DFT results

RbTlPdF3Br (space group Pm), under biaxial strain of +2% in the (001) plane
functional: HSE06
calculated E_g^dir: 3.026 eV